Calculated properties

With revPBE, we obtain for an ultrathin sheet of Ti₃Se₅S (both in-plane lattice constants changed by +1%) a N(E) within ~0.2 eV of E_F of 0.216 states/eV per atom.
Calculations on Ti2MoN3 in Immm (at 12 GPa) with DFT (PBE) yield a N(E) within ~0.2 eV of E_F of 0.454 states/eV per atom.
Calculations on CrSi2-type TaGe₂ with DFT (PBE) yield a N(E) within ~0.2 eV of E_F of 0.377 states/eV per atom.
Calculations on orthorhombic InB₃N₄ in No. 25 with PBE+D3(BJ) yield a N(E) within ~0.2 eV of E_F of 0.123 states/eV per atom.
With LDA (VWN), we obtain for B31 NiSi a N(E) within ~0.2 eV of E_F of 0.255 states/eV per atom.
Calculations on RuMo2Si6 in P-3m1 with DFT (PBEsol) yield a N(E) within ~0.2 eV of E_F of 0.538 states/eV per atom.
Calculations on rhombohedral Sr₂N in No. 166 (same cell size and shape as Ba₂N) with DFT (PBE) yield a N(E) within ~0.2 eV of E_F of 0.310 states/eV per atom and an average electron speed at the Fermi level of 5.036 10⁵ m/s.
With DFT-LDA, we obtain for tetragonal Nb₂CN in No. 129 (-2.4% strain along [001], no Poisson relaxation) a N(E) within ~0.2 eV of E_F of 0.413 states/eV per atom.
With AM05, we obtain for hexagonal ScCu₂ in No. 191 (at a pressure of 3 GPa) a N(E) within ~0.2 eV of E_F of 0.720 states/eV per atom and an average electron speed at the Fermi level of 4.496 10⁵ m/s.
Calculations on tetragonal RuCoSi₂ in No. 123 (at a pressure of 6 GPa) with DFT-LDA yield a N(E) within ~0.2 eV of E_F of 0.447 states/eV per atom.
Calculations on hexagonal WN in No. 187 (sheared by +1.8% between the [11-20] and [0001] axes) with DFT (PBE) yield a N(E) within ~0.2 eV of E_F of 0.517 states/eV per atom, an average electron speed at the Fermi level of 6.989 10⁵ m/s, an E_strained − E_unstrained of 1.040 meV atom⁻¹ and a shear stress component of 1.847 GPa.
With DFT (PBEsol), we obtain for L12 TiPd₃ (remark: doubtful) a N(E) within ~0.2 eV of E_F of 0.326 states/eV per atom.